[DFT-PBE] HfWO4(010) surface (Cmmm), 10.4 Å thin film: workfunction = 3.27 eV